Simulation summary

Q: What does GGA-PBE give for a (001) thin film of calcium monosilicide (about 8 Å thick)?
A: The electronic DOS in a window of about ±0.2 eV centered on the Fermi energy is 0.471 states/eV per atom.

Task: estimate the GGA-PBEsol result for a (001) slab of rock-salt cadmium(II) selenide (17.0 Å film).
Answer: work function 5.0 eV

Task: estimate the PET-OMat-S (machine-learned potential) result for the (110) surface of FeB (space group I41/amd) (5.1 Å film).
Answer: specific surface energy 2.2 J/m²

Task: estimate the GGA-PBEsol result for LaEuP<sub>2</sub>O<sub>8</sub> (space group I-4m2, No. 119).
Answer: electronic DOS in a window of about ±0.4 eV centered on the Fermi energy 0.712 states/eV per atom, spin polarization near the Fermi level 93.87 % and maximum local spin moment 6.025 μB

Q: What does PET-OMat-S (machine-learned potential) give for a neutral cobalt vacancy (VCo) (site 3 of 3) in Fe<sub>6</sub>Co<sub>5</sub>Ni (space group Pmmm, No. 47) (24-atom cell, from the pure elements)?
A: The energy of formation is 1.5 eV.

Task: estimate the HSEsol result for Ca2ZnCoSi4O12 (space group C2).
Answer: magnetic moment per atom 0.1 μB/atom

Task: estimate the PBE0@PBE result for Ba<sub>7</sub>SrZn<sub>4</sub>S<sub>12</sub> (space group Pm, No. 6).
Answer: calculated VBM–CBM gap 3.8 eV

Task: estimate the GGA-PBEsol result for a neutral aluminum vacancy (VAl) in AlCu (space group P4/mmm, No. 123) (32-atom cell, Cu-rich).
Answer: energy of formation 0.4 eV

Q: What does r2SCAN meta-GGA give for a neutral tin-on-copper antisite (SnCu) (site 3 of 3) in Cu<sub>5</sub>AuSn<sub>2</sub> (space group Amm2, No. 38) (32-atom cell, from the pure elements)?
A: The energy of formation is 1.4 eV.

Task: estimate the GGA-PBE result for a neutral copper vacancy (VCu) (site 2 of 3) in SnCuO<sub>2</sub> (space group Pm, No. 6) (24-atom cell).
Answer: mean outward relaxation of the nearest neighbours around the defect 0.160 angstrom and maximum host-atom displacement Δr<sub>max</sub> 0.252 angstrom

Q: What does DFT-LDA give for a sheet of CuGaI4 (space group C2/m) (3 layers)?
A: The work function is 5.1 eV.

Task: estimate the r²SCAN+D3(BJ) result for a sheet of rhombohedral SbI3 (space group R-3) (2 layers).
Answer: ionization potential (IP) 6.2 eV

Q: What does PET-OMat-S (machine-learned potential) give for nickeline (NiAs) (space group P63/mmc)?
A: The ΔH<sub>f</sub> is -0.3 eV/atom.
Measurements on NiAs (P63/mmc) find a formation enthalpy of -73.3 kJ/mol (298.15 K).

Q: What does SevenNet-l3i5 (machine-learned potential) give for nitrogen-site oxygen (ON) (next to 3 Al and 1 In) in InAlN<sub>2</sub> (space group Cm, No. 8) (under +1% of biaxial strain in the (10-10) plane (on the ordered crystal's own axes), 1 in 16)?
A: The substitution energy is -2.2 eV.

Task: estimate the r2SCAN meta-GGA result for a (10-10) slab of SiGe (space group R-3m, No. 166) (3.4 Å film, hydrogen-capped).
Answer: ionization potential (IP) 5.4 eV

Task: estimate the RPBE result for the (010) surface of Ta3CN2 (space group Amm2) (13.8 Å film).
Answer: electronic DOS in a window of about ±0.2 eV centered on the Fermi energy 0.365 states/eV per atom

Q: What does PBE+D3 give for a neutral oxygen vacancy (VO) (next to 2 Ge and 1 Sn) in SnGe<sub>2</sub>SiO<sub>8</sub> (space group P2, No. 3) (24-atom cell, from the pure elements) (remark: doubtful: it includes the strain energy of another functional's geometry)?
A: The energy of formation is 3.9 eV.

Task: estimate the AM05 result for Co substituting for Cu in sulvanite-type Cu3TaS4 (space group P-43m) (1 in 12).
Answer: total magnetic moment per cell 2 μB and maximum local spin moment 1.520 μB

Task: estimate the GGA-PBE result for a (11-20) slab of SnGe<sub>2</sub>SeTe<sub>2</sub> (space group P3m1, No. 156) (8.3 Å film).
Answer: calculated VBM–CBM gap 0.6 eV

Task: estimate the LAK result for a (100) slab of trirutile-type MgBi<sub>2</sub>O<sub>6</sub> (9.7 Å film) (remark: doubtful: it includes the strain energy of another functional's geometry).
Answer: specific surface energy 1.2 J/m²

Task: estimate the PBE+D3(BJ) result for a 2D slab of AgCuI<sub>2</sub> (space group P2<sub>1</sub>/m, No. 11) (1 layer).
Answer: energy of cleavage 0.3 J/m²

Q: What does GGA-PBE give for Sc₆InGaAl₄N₁₂ (space group P1̄, No. 2) (remark: doubtful: it includes the strain energy of another functional's geometry)?
A: The ΔH<sub>f</sub> is -1.2 eV/atom.

Q: What does vdW-DF-cx give for ZnGeSb2 (space group P-4m2) (remark: doubtful: it includes the strain energy of another functional's geometry)?
A: The ΔH<sub>f</sub> is 0.2 eV/atom.

Task: estimate the GGA-PBEsol result for a (100) slab of MoPtNi (space group Imm2, No. 44) (4.0 Å film).
Answer: specific surface energy 2.8 J/m²

Task: estimate the SevenNet-0+D3(BJ) (machine-learned potential) result for Hf<sub>2</sub>ZrTiO<sub>8</sub> (space group I-4, No. 82).
Answer: V/N 11 Å³/atom

Q: What does PBE+D3(BJ) give for a 2D slab of ScSbSe<sub>2</sub>Te (space group R3m, No. 160) (3 layers)?
A: The mean nearest-neighbour distance is 2.799 angstrom, the thickness between the outermost atoms is 25.97 angstrom and the avg. interlayer spacing is 9.596 angstrom.

Task: estimate the GGA-PBEsol result for a (001) film of MgO (about 8 Å thick, with Zn for the outermost Mg).
Answer: ionization potential (IP) 5.0 eV

Q: What does GGA-PBE give for a 2D slab of tungsten(VI) sulfide (space group P4/ncc, No. 130) (2 layers)?
A: The electron affinity (EA) is 4.8 eV.

Task: estimate the PBE+D3(BJ) result for Ga<sub>4</sub>SeS<sub>3</sub> (space group Cm, No. 8).
Answer: incompressibility 34 GPa

Q: What does r²SCAN+rVV10 give for a (010) slab of nickel diantimonide (space group Pnnm, No. 58) (15.7 Å film)?
A: The work function is 4.7 eV.

Q: What does r²SCAN+rVV10 give for a 2D slab of Ge<sub>2</sub>SSe (space group Pmc2<sub>1</sub>, No. 26) (1 layer)?
A: The electron affinity (EA) is 3.3 eV.

Q: What does vdW-DF-C09 give for selenium-site sulfur (SSe) (5-fold site) in wilkmanite (trinickel tetraselenide) (space group C2/m, No. 12) (12.5% S)?
A: The electronic DOS in a window of about ±0.4 eV centered on the Fermi energy is 0.647 states/eV per atom.